We ran r²SCAN+SOC on Zn4Pt3Mn [I4/mmm, tetragonal] and found that its μ_orb of Mn (spins ∥ c) is 0.029 μ_B and its Mn orbital moment for magnetization along the a axis is 0.007 μ_B.

We ran r²SCAN+SOC on MnGa5 [I4/mcm] and found that its μ_orb of Mn (spins ∥ c) is 0.015 μ_B and its Mn orbital moment for magnetization along the a axis is 0.016 μ_B.

When AlMnSc2C [P4/mmm, tetragonal] is calculated with r²SCAN+SOC, the μ_orb of Mn (spins ∥ c) is 0.009 μ_B and the Mn orbital moment for magnetization along the a axis is 0.002 μ_B.

When ZnPt9Rh2 [P4/mmm, tetragonal] is calculated with r²SCAN+SOC, the μ_orb of Rh (spins ∥ c) is -0.001 μ_B and the Rh orbital moment for magnetization along the a axis is 0.018 μ_B.

When VTlAsI6 [P312, trigonal] is calculated with r²SCAN+SOC, the μ_orb of V (spins ∥ c) is 0.015 μ_B and the μ_orb of I (spins ∥ c) is 0.004 μ_B.

We ran r²SCAN+SOC on Nb3CrSe6 [P1, triclinic] and found that its Cr orbital moment for magnetization along [0.25 1 −0.13] is 0.015 μ_B and its Cr orbital moment for magnetization along [1 0.25 0.09] is 0.010 μ_B.

When CoMn3As4 [P2/m, monoclinic] is calculated with r²SCAN+SOC, the Co orbital moment for magnetization along [−0.29 0 1] is 0.052 μ_B.

When Ir6CoFe5 [C2/m, monoclinic] is calculated with r²SCAN+SOC, the Co orbital moment for magnetization along [−0.49 0 1] is 0.077 μ_B.

When MnCr3Zr2 [C2/m, monoclinic] is calculated with r²SCAN+SOC, the μ_orb of Mn (spins ∥ b) is 0.007 μ_B and the Mn orbital moment for magnetization along [−0.44 0 1] is 0.003 μ_B.

When Au3CrTi4 [P4/mmm, tetragonal] is calculated with r²SCAN+SOC, the μ_orb of Cr (spins ∥ c) is -0.008 μ_B and the Cr orbital moment for magnetization along the a axis is -0.006 μ_B.

We ran r²SCAN+SOC on ReTl2Cl6 [Fm-3m, cubic] and found that its μ_orb of Re (spins ∥ c) is -0.107 μ_B, its μ_orb of Cl (spins ∥ c) is 0.009 μ_B, its m_orb(Re) for M ∥ [110] is -0.109 μ_B and its m_orb(Cl) for M ∥ [110] is 0.009 μ_B.

We ran r²SCAN+SOC on AuPt2Fe [R-3m, rhombohedral] and found that its μ_orb of Pt (spins ∥ c) is 0.066 μ_B, its Fe orbital moment for magnetization along the a axis is 0.048 μ_B and its Pt orbital moment for magnetization along the a axis is 0.076 μ_B.

When VNiTe2 [Pmna, orthorhombic] is calculated with r²SCAN+SOC, the V orbital moment for magnetization along the a axis is -0.004 μ_B.

We ran r²SCAN+SOC on Pt3Pd12Mn [P4/mmm, tetragonal] and found that its μ_orb of Mn (spins ∥ c) is 0.012 μ_B and its Mn orbital moment for magnetization along the a axis is 0.014 μ_B.

When Pt3PdCo4 [C2/m, monoclinic] is calculated with r²SCAN+SOC, the Pd orbital moment for magnetization along [0.43 0 1] is 0.009 μ_B and the μ_orb of Pd (spins ∥ b) is -0.001 μ_B.

When SnMnFe2 [I4mm, tetragonal] is calculated with r²SCAN+SOC, the μ_orb of Fe (spins ∥ c) is 0.065 μ_B, the μ_orb of Mn (spins ∥ c) is 0.025 μ_B, the Fe orbital moment for magnetization along the a axis is 0.069 μ_B and the Mn orbital moment for magnetization along the a axis is 0.019 μ_B.

We ran r²SCAN+SOC on Zn4RhNi5 [P4/mmm, tetragonal] and found that its μ_orb of Rh (spins ∥ c) is 0.074 μ_B and its Rh orbital moment for magnetization along the a axis is 0.072 μ_B.

We ran r²SCAN+SOC on chromium gallium carbide [P63/mmc, hexagonal] and found that its μ_orb of Cr (spins ∥ c) is -0.009 μ_B, its μ_orb of Ga (spins ∥ c) is -0.002 μ_B and its Ga orbital moment for magnetization along the a axis is 0.000 μ_B.

When ZnPtCoZr [F-43m, cubic] is calculated with r²SCAN+SOC, the μ_orb of Co (spins ∥ c) is 0.045 μ_B.

We ran r²SCAN+SOC on PdNi2Cr [P4/mmm, tetragonal] and found that its μ_orb of Cr (spins ∥ c) is 0.004 μ_B, its Cr orbital moment for magnetization along the a axis is 0.006 μ_B and its Pd orbital moment for magnetization along the a axis is 0.008 μ_B.

When RuInO4 [P2/c, monoclinic] is calculated with r²SCAN+SOC, the Ru orbital moment for magnetization along [1 0 −0.46] is -0.015 μ_B and the μ_orb of Ru (spins ∥ b) is -0.019 μ_B.

When Co2SrGeAs [I4mm, tetragonal] is calculated with r²SCAN+SOC, the μ_orb of Co (spins ∥ c) is 0.054 μ_B.

We ran r²SCAN+SOC on GaNiCo2Sc4 [R-3m, rhombohedral] and found that its μ_orb of Ga (spins ∥ c) is -0.002 μ_B and its Ga orbital moment for magnetization along the a axis is -0.001 μ_B.

We ran r²SCAN+SOC on Mn2Ga2S5 [P-3m1] and found that its Mn orbital moment for magnetization along [0.27 0.55 1] is 0.006 μ_B and its Mn orbital moment for magnetization along the a axis is 0.005 μ_B.

When FeAsSe [Pmn21, orthorhombic] is calculated with r²SCAN+SOC, the μ_orb of Fe (spins ∥ b) is 0.030 μ_B and the Fe orbital moment for magnetization along the a axis is 0.026 μ_B.

When MoMn2Pt9 [P4/mmm] is calculated with r²SCAN+SOC, the μ_orb of Mo (spins ∥ c) is 0.055 μ_B, the μ_orb of Mn (spins ∥ c) is 0.026 μ_B, the m_orb(Mo) for M ∥ [110] is 0.048 μ_B and the m_orb(Mn) for M ∥ [110] is 0.028 μ_B.

When MnLa2BaSe5 [I4/mcm, tetragonal] is calculated with r²SCAN+SOC, the μ_orb of Mn (spins ∥ c) is 0.013 μ_B and the Mn orbital moment for magnetization along the a axis is 0.018 μ_B.

We ran r²SCAN+SOC on FeTiZr [Imma, orthorhombic] and found that its μ_orb of Zr (spins ∥ b) is -0.008 μ_B, its μ_orb of Ti (spins ∥ b) is -0.018 μ_B, its μ_orb of Fe (spins ∥ b) is 0.044 μ_B, its μ_orb of Zr (spins ∥ c) is -0.011 μ_B, its μ_orb of Ti (spins ∥ c) is -0.015 μ_B and its μ_orb of Fe (spins ∥ c) is 0.044 μ_B.

We ran r²SCAN+SOC on Pd2Ni5Co2 [C2/m, monoclinic] and found that its Co orbital moment for magnetization along [1 0 0.37] is 0.092 μ_B, its Pd orbital moment for magnetization along [1 0 0.37] is 0.028 μ_B and its μ_orb of Pd (spins ∥ b) is 0.027 μ_B.

When MnV12Si3 [Pmmm, orthorhombic] is calculated with r²SCAN+SOC, the μ_orb of Mn (spins ∥ b) is 0.004 μ_B and the μ_orb of Mn (spins ∥ c) is 0.004 μ_B.

We ran r²SCAN+SOC on CoNb2Ti2 [I4/mmm, tetragonal] and found that its μ_orb of Ti (spins ∥ c) is -0.013 μ_B and its Ti orbital moment for magnetization along the a axis is -0.014 μ_B.

We ran r²SCAN+SOC on BaEuO2H2Cl2 [P3m1, trigonal] and found that its μ_orb of Eu (spins ∥ c) is -0.016 μ_B and its Eu orbital moment for magnetization along the a axis is -0.007 μ_B.